r2SCAN+rVV10 predicts that tetragonal (P42/nmc) ZrO2 with Sc on 6.25% of the cation sites and Mo on 3.12% of the cation sites (stress-free, one quasi-random Zr29Sc2MoO64 cell) has a mean BEC of Sc of 4.08 e, a mean BEC of Zr of 5.46 e, a mean BEC of Mo of 5.89 e and a mean BEC of O of -2.69 e.